Relaxed structures from a DFT study of interstitial H near the interface of amorphous La2O3 on amorphous HfO2

They can include metastable forms and reference structures, such as a clean host or a free molecule. Learned potentials proposed many of the starting structures, and made any amorphous part.

A periodic cell (HHf40La36O134, charge -1), relaxed in r2SCAN:
211
Lattice="11 0 0 0 11 0 0 0 24.8596" pbc="T T T"
La 1.974 9.137 0.092
O 4.43 6.158 0.276
Hf 9.667 7.081 0.34
O 8.277 2.172 0.363
La 1.234 4.668 0.362
O 0.583 7.334 0.862
O 0.739 10.813 0.863
La 7.642 10.539 0.962
La 4.322 1.943 1.106
O 8.857 8.475 1.442
O 0.304 2.995 1.497
La 7.55 4.357 1.475
O 5.892 8.559 1.577
O 9.499 5.591 1.707
O 2.881 8.504 2.053
O 5.946 0.581 2.217
O 3.581 3.828 2.315
La 3.987 6.028 2.837
La 0.669 0.789 2.961
O 6.315 5.707 3.023
O 3.189 0.842 3.126
O 9.361 0.14 3.186
La 4.515 9.787 3.216
La 0.74 7.957 3.317
La 7.638 7.691 3.413
O 8.112 3.483 3.538
La 10.533 4.271 3.695
O 1.509 5.864 3.76
La 7.478 1.238 3.973
O 9.686 7.839 4.447
La 3.359 2.796 4.524
O 6.557 9.421 4.467
O 1.022 10.021 4.457
O 0.858 2.553 4.558
O 3.838 8.186 4.949
O 4.203 4.949 5.013
O 5.69 2.28 5.209
La 6.514 4.514 5.323
La 9.815 10.043 5.674
O 7.265 6.692 5.778
O 9.923 4.398 5.863
O 8.404 0.835 6.06
La 2.599 10.536 6.215
La 2.536 6.417 6.307
O 0.605 7.692 6.501
La 5.633 8.28 6.527
La 9.543 6.578 6.629
O 2.747 1.937 6.716
La 0.339 2.646 6.954
O 5.082 10.527 7.11
O 0.497 10.888 7.168
La 6.648 1.31 7.449
O 1.583 4.561 7.628
O 9.052 8.849 7.647
O 6.296 3.636 7.813
O 4.224 5.899 7.844
O 3.014 8.792 7.781
La 3.82 3.508 8.23
H 8.729 2.462 8.43
La 0.616 8.877 8.535
O 9.579 5.996 8.927
O 5.867 8.165 9.053
La 4.364 10.026 9.329
O 0.574 2.371 9.352
La 7.825 4.622 9.51
O 7.264 0.187 9.589
O 4.412 1.428 9.565
La 8.015 8.935 9.713
La 3.984 6.647 9.944
La 0.551 4.945 9.966
O 1.699 7.143 10.014
O 2.081 10.331 10.022
La 9.689 1.075 10.154
O 2.907 4.145 10.373
O 10.211 9.646 10.38
La 2.135 1.437 10.743
O 9.415 3.543 10.729
O 5.963 4.038 11.113
La 6.093 1.72 11.313
O 3.952 8.608 11.565
O 7.813 6.016 11.666
La 1.331 8.851 11.759
O 8.364 1.205 12.131
O 0.117 1.321 12.255
O 4.483 5.907 12.31
O 3.878 1.652 12.402
O 10.824 7.078 12.364
O 7.656 9.552 12.353
O 0.983 4.648 12.462
La 3.194 3.957 12.749
Hf 6.416 5.147 12.778
La 9.686 3.24 12.959
La 8.701 7.673 13.078
O 2.08 10.705 13.241
Hf 4.282 7.712 13.306
O 7.236 3.325 13.371
O 6.053 0.765 13.627
O 2.28 7.47 13.569
Hf 8.073 10.993 13.631
O 6.27 7.198 13.682
Hf 0.779 6.171 13.837
Hf 3.899 0.369 14.025
Hf 0.445 0.549 14.136
O 9.908 9.867 14.117
O 4.452 9.434 14.429
O 5.247 4.39 14.474
O 9.598 1.468 14.58
O 1.337 2.262 14.666
O 10.642 4.576 14.761
O 7.95 5.836 14.82
O 2.421 5.023 14.899
Hf 6.315 2.476 14.959
O 10.352 7.247 15.038
O 4.216 1.997 15.092
O 7.681 8.964 15.447
O 4.487 7.054 15.482
O 7.502 0.781 15.694
Hf 6.595 7.114 15.74
O 2.74 10.861 15.913
Hf 1.162 3.704 15.995
O 8.103 3.334 16.074
Hf 4.155 4.89 16.116
Hf 9.75 8.925 16.062
Hf 9.412 5.433 16.165
O 0.006 10.983 16.21
Hf 3.985 9.076 16.41
O 5.138 0.001 16.492
Hf 9.309 1.427 16.686
O 5.486 3.023 16.88
O 2.947 3.427 16.892
O 0.416 5.67 16.914
Hf 6.856 10.249 17.041
O 8.706 7.182 17.055
Hf 3.793 1.522 17.176
O 10.706 2.894 17.173
O 5.969 5.572 17.202
O 2.25 8.359 17.171
O 5.788 8.434 17.228
O 8.853 10.426 17.444
O 3.366 6.039 17.636
Hf 1.475 10.324 17.558
O 10.875 8.902 17.751
Hf 7.138 3.659 17.877
O 1.875 1.361 18.046
O 8.791 4.873 18.069
O 7.92 1.811 18.217
Hf 1.449 6.62 18.3
O 3.512 10.282 18.278
O 1.443 4.495 19
Hf 4.864 6.247 18.959
O 6.277 10.312 18.992
O 10.138 1.03 19.118
O 4.643 1.675 19.138
Hf 0.594 2.618 19.166
Hf 8.913 6.512 19.202
O 8.494 8.495 19.23
Hf 9.876 9.992 19.335
O 6.871 6.498 19.646
O 0.956 10.282 19.573
O 10.88 6.944 19.665
O 4.48 4.55 19.826
O 7.06 3.423 19.881
Hf 4.494 10.775 19.948
O 2.731 6.637 20.088
O 4.8 7.94 20.071
Hf 6.705 8.615 20.157
O 9.963 3.278 20.319
Hf 8.459 1.841 20.359
O 1.74 2.59 20.835
Hf 5.28 2.83 20.788
Hf 2.449 4.669 20.814
O 8.506 10.737 20.797
O 3.178 9.637 21.167
O 9.083 5.847 21.287
O 10.36 9.095 21.254
O 5.763 9.941 21.414
O 0.662 5.186 21.5
Hf 1.244 9.922 21.483
O 6.726 1.662 21.631
O 4.143 1.045 21.652
Hf 3.635 7.631 21.844
O 7.585 7.93 21.806
Hf 10.839 7.002 21.946
O 3.744 3.491 22.01
Hf 10.128 4.021 22.283
O 6.127 4.223 22.305
O 9.104 2.173 22.42
O 1.558 8.1 22.438
Hf 7.366 5.925 22.49
O 3.002 5.832 22.58
Hf 8.581 9.55 22.553
O 1.091 0.43 22.675
O 5.393 6.675 22.668
Hf 2.491 2.002 22.803
Hf 5.013 10.698 23.132
O 0.66 3.109 23.363
O 8.405 4.38 23.415
O 9.724 8.066 23.379
Hf 7.262 2.549 23.498
Hf 4.516 4.76 23.61
O 10.628 5.721 23.659
O 4.127 8.805 23.651
O 6.719 9.421 23.84
O 9.09 10.715 23.989
O 3.367 0.565 24.116
O 6.066 0.977 24.193
O 3.079 3.376 24.348
O 7.429 6.604 24.439
La 10.482 1.423 24.572
Hf 5.704 7.739 24.651
O 5.845 3.612 24.769

A periodic cell (HHf40La36O134, charge -1), relaxed in r2SCAN:
211
Lattice="11 0 0 0 11 0 0 0 24.8596" pbc="T T T"
La 1.946 9.236 0.051
O 4.438 6.21 0.301
Hf 9.623 7.153 0.305
O 8.27 2.237 0.36
La 1.167 4.836 0.422
O 0.522 7.494 0.833
O 0.693 10.881 0.842
La 7.641 10.625 0.93
La 4.452 1.976 1.108
O 8.81 8.56 1.394
O 0.343 2.98 1.5
La 7.5 4.412 1.475
O 9.522 5.585 1.594
O 5.879 8.645 1.565
O 2.857 8.648 2.032
O 6.067 0.643 2.322
O 4.412 3.732 2.542
La 4.076 6.028 2.804
O 1.596 5.6 2.864
La 0.793 0.745 2.962
O 6.436 5.878 3.007
O 3.278 0.878 3.103
La 4.56 9.823 3.209
O 9.432 0.198 3.342
La 0.882 7.859 3.291
La 7.732 7.833 3.416
O 8.119 3.527 3.568
La 10.62 4.188 3.557
La 7.577 1.261 4.105
O 9.833 7.792 4.383
O 1.121 9.945 4.442
O 1.061 2.531 4.479
La 3.526 2.759 4.568
O 6.645 9.574 4.559
O 3.919 8.179 4.91
O 4.143 5.058 5.025
La 6.555 4.641 5.162
O 5.809 2.396 5.54
O 7.326 6.802 5.62
La 9.92 10 5.673
O 10.402 4.436 5.769
O 8.664 0.934 6.236
La 2.671 10.351 6.253
O 0.746 7.477 6.495
La 5.734 8.278 6.494
La 2.742 6.319 6.582
La 9.555 6.436 6.609
O 2.824 1.787 6.694
La 0.514 2.573 6.853
H 7.874 4.643 7.19
O 5.08 10.418 7.157
O 0.618 10.658 7.177
La 6.698 1.089 7.482
O 9.123 8.755 7.572
O 1.775 4.407 7.715
O 3.173 8.475 7.795
O 4.507 5.485 8.031
La 3.879 3.241 8.352
La 0.647 8.655 8.533
O 6.519 2.827 8.965
O 9.691 6.132 8.98
O 5.97 7.959 9.099
O 0.489 2.201 9.254
La 4.401 9.806 9.425
O 7.44 10.968 9.495
O 4.296 1.151 9.637
La 7.723 4.778 9.586
La 8.134 8.728 9.665
La 0.56 4.832 9.931
O 1.792 6.946 10.006
O 2.119 10.139 9.961
La 4.087 6.437 10.064
La 9.651 0.935 10.16
O 2.857 3.853 10.43
O 10.268 9.598 10.362
O 9.333 3.49 10.56
La 2.088 1.28 10.725
La 6.063 1.857 11.145
O 5.793 4.212 11.207
O 3.942 8.512 11.579
La 1.341 8.78 11.748
O 7.829 5.974 11.764
O 8.291 1.239 12.071
O 0.039 1.298 12.211
O 7.652 9.562 12.339
O 3.827 1.624 12.371
O 0.923 4.655 12.445
O 10.787 7.1 12.372
O 4.348 5.881 12.459
La 3.12 3.855 12.818
La 9.617 3.265 12.864
Hf 6.354 5.179 12.879
La 8.663 7.696 13.11
O 2.028 10.711 13.193
O 7.199 3.342 13.364
Hf 4.211 7.699 13.375
Hf 8.002 0.034 13.582
O 6.009 0.783 13.62
O 2.201 7.515 13.637
O 6.217 7.224 13.706
Hf 0.727 6.17 13.84
Hf 3.871 0.383 14
Hf 0.39 0.56 14.106
O 9.854 9.899 14.133
O 4.407 9.451 14.441
O 9.557 1.521 14.525
O 5.227 4.392 14.532
O 1.311 2.283 14.607
O 10.576 4.568 14.739
O 7.884 5.85 14.846
Hf 6.268 2.48 14.947
O 2.371 5.037 14.908
O 10.294 7.254 15.037
O 4.162 2.023 15.062
O 4.446 7.073 15.519
O 7.63 8.98 15.463
O 7.475 0.805 15.675
Hf 6.556 7.138 15.776
O 2.701 10.883 15.898
Hf 1.111 3.703 15.968
O 8.065 3.357 16.068
Hf 4.106 4.905 16.144
Hf 9.697 8.946 16.056
O 10.971 0.056 16.193
Hf 9.368 5.433 16.162
Hf 3.948 9.114 16.426
O 5.109 0.041 16.478
Hf 9.271 1.464 16.641
O 5.442 3.021 16.883
O 2.892 3.44 16.887
O 0.38 5.681 16.898
Hf 6.825 10.287 17.038
O 8.661 7.198 17.052
Hf 3.758 1.542 17.173
O 10.666 2.922 17.169
O 5.923 5.586 17.228
O 2.221 8.39 17.191
O 5.75 8.47 17.252
O 8.824 10.475 17.431
Hf 1.434 10.364 17.537
O 3.33 6.056 17.653
O 10.833 8.954 17.724
Hf 7.098 3.672 17.871
O 1.834 1.393 18.042
O 8.743 4.898 18.069
O 7.914 1.841 18.207
Hf 1.411 6.628 18.296
O 3.481 10.343 18.263
O 1.415 4.539 19.009
Hf 4.825 6.28 18.978
O 6.24 10.366 18.984
O 4.601 1.723 19.141
O 10.122 1.069 19.174
Hf 0.57 2.659 19.173
Hf 8.872 6.549 19.189
O 8.457 8.536 19.21
Hf 9.846 10.033 19.324
O 10.842 6.994 19.64
O 0.931 10.307 19.55
O 6.835 6.536 19.664
O 4.436 4.583 19.847
O 7.02 3.438 19.872
Hf 4.46 10.827 19.944
O 2.708 6.677 20.09
O 4.769 7.987 20.071
Hf 6.674 8.667 20.146
O 9.936 3.342 20.305
Hf 8.441 1.885 20.354
O 1.72 2.641 20.841
Hf 5.244 2.87 20.805
Hf 2.421 4.712 20.831
O 8.453 10.774 20.775
O 10.331 9.158 21.238
O 3.147 9.692 21.156
O 9.057 5.907 21.272
O 5.73 9.993 21.406
O 0.634 5.256 21.485
Hf 1.217 9.988 21.468
O 4.121 1.101 21.654
O 6.701 1.704 21.651
Hf 3.605 7.688 21.838
O 7.553 7.989 21.795
Hf 10.805 7.069 21.926
O 3.711 3.536 22.055
Hf 10.118 4.081 22.267
O 6.094 4.29 22.268
O 9.098 2.228 22.402
O 1.528 8.164 22.421
Hf 7.334 5.979 22.461
Hf 8.549 9.617 22.537
O 2.977 5.89 22.588
O 1.087 0.482 22.683
O 5.363 6.74 22.675
Hf 2.461 2.074 22.853
Hf 4.997 10.764 23.122
O 0.657 3.177 23.349
O 8.385 4.436 23.381
O 9.689 8.132 23.351
Hf 7.267 2.61 23.481
Hf 4.49 4.816 23.619
O 10.604 5.804 23.64
O 4.113 8.872 23.642
O 6.707 9.486 23.828
O 9.076 10.798 23.954
O 3.36 0.628 24.115
O 6.064 1.021 24.219
O 3.075 3.478 24.45
O 7.408 6.662 24.417
La 10.48 1.508 24.573
Hf 5.697 7.809 24.635
O 5.87 3.674 24.711

A periodic cell (HHf40La36O134, charge +1), relaxed in r2SCAN:
211
Lattice="11 0 0 0 11 0 0 0 24.8596" pbc="T T T"
La 1.946 9.23 0.043
O 4.416 6.182 0.298
Hf 9.608 7.136 0.297
O 8.239 2.191 0.369
La 1.141 4.787 0.453
O 0.527 7.453 0.782
La 7.59 10.573 0.907
O 0.688 10.856 0.896
La 4.396 1.948 1.102
La 7.515 4.379 1.434
O 8.862 8.548 1.444
O 0.248 3 1.564
O 5.895 8.594 1.566
O 9.478 5.629 1.668
O 2.86 8.578 2.032
O 6.003 0.595 2.301
O 4.091 3.734 2.479
La 4.016 6.014 2.786
La 0.755 0.765 2.992
O 1.48 5.651 3.008
O 6.378 5.792 3.023
O 3.232 0.83 3.207
La 0.768 7.883 3.187
La 4.539 9.78 3.199
La 7.723 7.724 3.379
O 9.451 0.193 3.454
O 8.063 3.474 3.532
La 10.514 4.202 3.629
La 7.511 1.218 4.065
O 9.789 7.723 4.445
O 1.074 9.928 4.447
O 0.954 2.59 4.545
O 6.675 9.476 4.512
La 3.434 2.789 4.562
O 4.143 5.059 5.022
O 3.934 8.228 4.995
La 6.533 4.588 5.171
O 5.724 2.342 5.462
La 9.856 9.998 5.65
O 7.348 6.689 5.736
O 9.942 4.254 5.919
O 8.451 0.837 6.245
La 2.632 10.381 6.19
La 2.783 6.431 6.535
O 0.734 7.497 6.545
La 5.824 8.339 6.479
La 9.611 6.491 6.623
O 2.733 1.793 6.705
La 0.417 2.521 6.886
H 8.421 3.664 7.042
O 5.146 10.477 7.153
O 0.556 10.736 7.152
La 6.597 1.244 7.468
O 7.566 3.716 7.526
O 9.073 8.767 7.599
O 1.66 4.467 7.664
O 3.152 8.577 7.816
O 4.452 5.488 8.025
La 3.618 3.323 8.336
La 0.656 8.751 8.546
O 9.689 6.173 9.027
O 5.971 8.066 9.116
O 0.597 2.271 9.309
La 4.4 9.91 9.381
O 7.492 0.279 9.53
O 4.608 1.363 9.517
La 7.861 4.946 9.674
La 8.106 8.945 9.677
La 0.589 4.899 9.996
La 4.097 6.509 10.043
O 1.803 7.012 10.013
O 2.154 10.249 9.983
La 9.739 1.014 10.215
O 10.287 9.642 10.353
O 2.845 3.935 10.466
O 9.331 3.495 10.57
La 2.11 1.329 10.834
O 5.992 4.135 11.081
La 6.141 1.782 11.349
O 3.966 8.526 11.571
O 7.92 5.929 11.832
La 1.383 8.791 11.767
O 8.377 1.229 12.15
O 0.108 1.348 12.251
O 7.7 9.582 12.321
O 3.904 1.618 12.372
O 4.431 5.842 12.386
O 10.828 7.109 12.378
O 0.933 4.653 12.474
La 9.645 3.263 12.937
La 3.12 3.868 12.876
Hf 6.39 5.146 12.87
La 8.7 7.704 13.121
O 2.066 10.748 13.178
O 7.19 3.301 13.366
Hf 4.26 7.675 13.354
Hf 8.081 0.003 13.649
O 6.05 0.757 13.63
O 2.25 7.484 13.611
O 6.255 7.194 13.683
Hf 0.745 6.178 13.869
Hf 3.903 0.355 14.029
Hf 0.451 0.574 14.184
O 9.895 9.887 14.151
O 4.42 9.419 14.424
O 5.232 4.384 14.511
O 9.607 1.505 14.571
O 1.339 2.306 14.645
O 10.596 4.567 14.759
O 7.895 5.815 14.84
O 2.386 5.042 14.92
Hf 6.286 2.461 14.984
O 10.308 7.246 15.043
O 4.179 2.019 15.058
O 7.648 8.979 15.435
O 4.473 7.053 15.497
O 7.501 0.796 15.687
Hf 6.584 7.126 15.771
O 2.686 10.864 15.87
Hf 1.128 3.724 16.025
O 8.069 3.346 16.085
Hf 9.71 8.927 16.082
O 10.982 0.031 16.226
Hf 4.136 4.901 16.151
Hf 9.368 5.412 16.176
O 5.104 0.028 16.435
Hf 3.949 9.086 16.413
Hf 9.283 1.448 16.712
O 5.45 3.019 16.884
O 2.923 3.439 16.897
O 0.386 5.678 16.904
O 8.647 7.182 17.043
Hf 6.818 10.277 17.039
Hf 3.762 1.536 17.179
O 10.663 2.931 17.18
O 5.933 5.578 17.229
O 2.226 8.375 17.189
O 5.758 8.462 17.229
O 8.817 10.43 17.434
O 3.333 6.051 17.647
Hf 1.444 10.346 17.558
O 10.848 8.918 17.75
Hf 7.095 3.672 17.893
O 1.841 1.388 18.029
O 8.751 4.882 18.085
O 7.865 1.816 18.216
O 3.49 10.333 18.242
Hf 1.413 6.627 18.308
O 1.409 4.508 19.005
Hf 4.819 6.255 18.986
O 6.234 10.341 18.979
O 10.091 1.059 19.074
O 4.6 1.701 19.138
Hf 0.564 2.633 19.183
Hf 8.87 6.525 19.215
O 8.457 8.51 19.221
Hf 9.838 10.017 19.325
O 0.916 10.335 19.564
O 6.827 6.511 19.665
O 10.842 6.96 19.661
O 4.427 4.556 19.849
O 7.016 3.43 19.889
Hf 4.454 10.803 19.945
O 2.696 6.65 20.09
O 4.758 7.963 20.068
Hf 6.664 8.637 20.144
O 9.933 3.289 20.325
Hf 8.42 1.865 20.356
Hf 5.229 2.845 20.807
Hf 2.409 4.684 20.833
O 8.471 10.77 20.776
O 1.701 2.609 20.855
O 3.135 9.664 21.147
O 10.328 9.127 21.236
O 9.045 5.869 21.287
O 5.728 9.97 21.401
O 0.621 5.211 21.503
Hf 1.207 9.962 21.476
O 6.685 1.675 21.646
O 4.104 1.071 21.653
Hf 3.594 7.66 21.838
O 7.542 7.962 21.797
Hf 10.807 7.032 21.936
O 3.695 3.505 22.054
Hf 10.099 4.045 22.293
O 6.082 4.251 22.294
O 9.068 2.201 22.421
O 1.521 8.138 22.429
Hf 7.323 5.95 22.475
Hf 8.545 9.588 22.527
O 2.97 5.862 22.58
O 1.069 0.439 22.712
O 5.356 6.708 22.68
Hf 2.435 2.045 22.855
Hf 4.98 10.736 23.115
O 9.674 8.097 23.345
O 0.624 3.134 23.382
O 8.363 4.407 23.419
Hf 7.238 2.578 23.481
Hf 4.465 4.782 23.623
O 4.098 8.846 23.639
O 10.587 5.76 23.663
O 6.689 9.455 23.827
O 9.069 10.745 23.969
O 3.343 0.597 24.125
O 6.041 0.992 24.214
O 3.037 3.44 24.437
O 7.404 6.646 24.432
La 10.447 1.464 24.593
Hf 5.673 7.773 24.63
O 5.83 3.635 24.741

A periodic cell (HHf40La36O134, charge -1), relaxed in r2SCAN:
211
Lattice="11 0 0 0 11 0 0 0 24.8596" pbc="T T T"
La 1.928 9.22 0.059
O 4.426 6.2 0.305
Hf 9.589 7.137 0.313
O 8.251 2.22 0.37
La 1.134 4.817 0.447
O 0.498 7.472 0.827
La 7.613 10.617 0.946
O 0.672 10.858 0.868
La 4.419 1.966 1.12
O 8.809 8.554 1.417
O 0.286 2.977 1.525
La 7.458 4.392 1.5
O 9.473 5.587 1.626
O 5.867 8.646 1.566
O 2.843 8.598 2.034
O 6.035 0.645 2.334
O 4.343 3.729 2.542
La 4.023 6.03 2.8
O 1.525 5.595 2.89
La 0.746 0.739 2.983
O 6.381 5.875 3.007
O 3.234 0.866 3.119
La 4.526 9.811 3.206
La 0.813 7.854 3.264
O 9.39 0.207 3.399
La 7.698 7.805 3.416
O 8.045 3.499 3.585
La 10.549 4.176 3.587
La 7.501 1.234 4.149
O 9.793 7.756 4.406
O 1.079 9.924 4.436
O 0.995 2.544 4.487
O 6.64 9.579 4.532
La 3.456 2.765 4.574
O 3.92 8.21 4.927
O 4.054 5.069 5.011
La 6.467 4.644 5.185
O 5.719 2.39 5.582
O 7.288 6.798 5.645
La 9.879 9.989 5.68
O 10.205 4.327 5.825
La 2.653 10.34 6.25
O 8.63 0.937 6.308
O 0.704 7.474 6.516
La 5.753 8.347 6.5
La 2.731 6.363 6.581
La 9.523 6.463 6.634
O 2.732 1.759 6.677
H 8.677 3.94 6.755
La 0.435 2.503 6.871
O 7.857 4.265 7.191
O 5.08 10.493 7.16
O 0.577 10.664 7.161
La 6.712 1.173 7.529
O 9.066 8.751 7.573
O 1.712 4.404 7.691
O 3.189 8.495 7.781
O 4.472 5.449 8.005
La 3.702 3.253 8.332
La 0.627 8.691 8.553
O 9.715 6.135 8.983
O 5.935 7.965 9.076
O 0.488 2.163 9.255
La 4.47 9.889 9.411
O 7.189 10.88 9.532
O 4.383 1.273 9.591
La 7.853 4.725 9.622
La 8.101 8.757 9.702
La 0.58 4.871 9.98
La 4.135 6.491 10.016
O 1.822 6.988 10.011
O 2.161 10.16 9.96
La 9.598 1.014 10.149
O 10.257 9.61 10.332
O 2.807 3.834 10.452
O 9.525 3.616 10.672
La 2.057 1.273 10.756
O 5.876 4.124 11.131
La 6.067 1.755 11.235
O 3.987 8.522 11.581
La 1.384 8.766 11.741
O 7.832 5.975 11.764
O 8.326 1.219 12.105
O 0.066 1.309 12.249
O 3.807 1.593 12.392
O 4.397 5.858 12.398
O 10.818 7.097 12.39
O 7.67 9.543 12.37
O 0.96 4.662 12.493
La 3.129 3.85 12.824
Hf 6.368 5.133 12.832
La 9.671 3.253 12.93
La 8.684 7.673 13.127
O 2.032 10.679 13.215
O 7.209 3.319 13.372
Hf 4.254 7.677 13.357
Hf 8.032 0.011 13.617
O 6.023 0.763 13.636
O 2.247 7.489 13.624
O 6.241 7.184 13.71
Hf 0.757 6.173 13.869
Hf 3.873 0.357 14.021
Hf 0.407 0.539 14.131
O 9.868 9.881 14.153
O 4.417 9.423 14.443
O 5.235 4.382 14.523
O 9.567 1.486 14.564
O 1.313 2.266 14.646
O 10.604 4.568 14.771
O 2.39 5.025 14.929
O 7.915 5.836 14.87
Hf 6.281 2.468 14.961
O 4.175 2.004 15.075
O 10.318 7.249 15.061
O 4.463 7.051 15.518
O 7.644 8.96 15.476
O 7.478 0.788 15.698
Hf 6.57 7.114 15.778
O 2.704 10.864 15.905
Hf 1.129 3.693 15.999
O 8.075 3.337 16.085
Hf 4.124 4.892 16.148
Hf 9.712 8.933 16.079
O 10.977 0.026 16.219
Hf 9.387 5.423 16.19
Hf 3.955 9.086 16.426
O 5.109 0.012 16.483
Hf 9.278 1.446 16.673
O 5.453 3.01 16.889
O 2.914 3.429 16.906
O 0.395 5.672 16.921
Hf 6.827 10.264 17.049
O 8.682 7.186 17.078
Hf 3.765 1.527 17.181
O 10.669 2.914 17.187
O 5.934 5.571 17.241
O 2.225 8.373 17.197
O 5.755 8.447 17.258
O 8.825 10.452 17.45
Hf 1.443 10.347 17.556
O 3.337 6.045 17.66
O 10.844 8.932 17.754
Hf 7.104 3.659 17.885
O 1.839 1.382 18.048
O 8.748 4.883 18.09
O 7.904 1.824 18.227
Hf 1.419 6.627 18.313
O 3.484 10.323 18.273
O 1.415 4.519 19.023
Hf 4.828 6.261 18.987
O 6.238 10.347 18.995
O 4.603 1.707 19.149
O 10.114 1.058 19.166
Hf 0.568 2.641 19.186
Hf 8.875 6.538 19.205
O 8.455 8.524 19.231
Hf 9.845 10.021 19.338
O 0.929 10.31 19.569
O 6.835 6.519 19.684
O 10.843 6.977 19.662
O 7.014 3.426 19.887
O 4.429 4.569 19.861
Hf 4.458 10.812 19.953
O 2.701 6.663 20.102
O 4.764 7.97 20.076
Hf 6.668 8.65 20.159
O 9.933 3.32 20.322
Hf 8.432 1.871 20.367
Hf 5.235 2.856 20.816
Hf 2.413 4.696 20.842
O 8.456 10.767 20.791
O 1.711 2.622 20.858
O 3.141 9.676 21.164
O 9.052 5.892 21.288
O 10.328 9.144 21.251
O 5.723 9.977 21.417
O 0.627 5.237 21.506
Hf 1.212 9.973 21.483
O 4.111 1.085 21.662
O 6.69 1.69 21.664
Hf 3.599 7.674 21.845
O 7.547 7.977 21.81
Hf 10.8 7.052 21.942
O 3.699 3.519 22.068
Hf 10.104 4.066 22.283
O 6.078 4.278 22.282
O 9.084 2.213 22.42
O 1.522 8.149 22.436
Hf 7.322 5.965 22.467
O 2.97 5.877 22.594
Hf 8.541 9.604 22.551
O 1.073 0.464 22.702
O 5.353 6.731 22.682
Hf 2.443 2.061 22.866
Hf 4.984 10.753 23.13
O 0.639 3.157 23.367
O 8.367 4.423 23.391
O 9.681 8.12 23.363
Hf 7.25 2.598 23.495
Hf 4.472 4.803 23.63
O 10.585 5.784 23.657
O 4.1 8.862 23.652
O 6.696 9.476 23.837
O 9.062 10.777 23.977
O 3.344 0.615 24.126
O 6.045 1.008 24.232
O 7.397 6.655 24.424
O 3.05 3.469 24.46
La 10.459 1.49 24.586
Hf 5.683 7.8 24.64
O 5.847 3.657 24.724
